Relaxed structures from a DFT study of the gas-phase ligand exchange WHCl4 + AlH3 → WH2Cl3 + AlH2Cl

They can include metastable forms and fragments. Learned potentials proposed many of the starting structures.

The products' complex (1 Al, 4 Cl, 4 H and 1 W atoms, doublet), relaxed in ωB97X-V:
10
pbc="F F F"
W 0.653 1.06 0.028
Cl 2.827 1.679 0.138
Cl 1.358 -1.314 0.528
Cl -0.532 2.951 -0.089
Cl -1.318 -2.573 -1.456
H -0.375 0.524 1.276
Al -0.863 -1.416 0.238
H -0.705 0.124 -0.647
H -1.702 -1.591 1.546
H 0.658 0.556 -1.563

The reactants' complex (1 Al, 4 Cl, 4 H and 1 W atoms, doublet), relaxed in ωB97X-D3(BJ):
10
pbc="F F F"
W -0.68 -0.214 -0.82
Cl -0.7 1.23 -2.551
Cl -2.219 1.043 0.342
Cl -1.957 -2.064 -0.652
Cl 1.059 -1.408 -1.74
H 0.561 0.958 -0.247
Al 1.065 0.334 1.283
H 2.503 -0.283 1.164
H -0.118 -0.82 0.779
H 0.488 1.223 2.441
